DFT results

Calculations on Zn$_3$Al$_2$Te$_6$ in R3, no. 146 with DFT-r2SCAN yield an average electron effective mass of 0.17 m_0.
Calculations on CsLiSe in P4/nmm, no. 129 with SCAN (remark: doubtful) yield an average electron effective mass of 0.66 m_0.